{"formula": "PtPd2Ga intermetallic", "sg": "P4/mmm", "xc": "r2SCAN", "V/N [Å³/atom]": 15}
{"formula": "GaAl3P3Bi", "sg": "R3m", "xc": "MACE-MPA-0 (machine-learned potential)", "V/N [Å³/atom]": 23}